Computed values

amorphous InGaZnO4, In atom (with a share of the trapped electrons; neighbours O at 2.17, 2.18, 2.22 and 2.25 Å; nearest metal In at 2.94 Å; 3.19 Å from the defect) at interstitial H (charge -1; as a hydroxyl; nearest metals Zn at 2.2 Å, Ga at 2.2 Å, Ga at 2.6 Å, Zn at 2.8 Å and In at 3.1 Å) | r²SCAN (remark: such values missed their lab check, which had only other elements; a learned potential made the glass; metals trap two of the electrons, and in HSE06 such forms are almost never as stable as charge +1; includes a lasting rearrangement of the glass) | indium-115 quadrupolar coupling C_Q 240 MHz | asymmetry parameter η of the electric field gradient tensor 0.40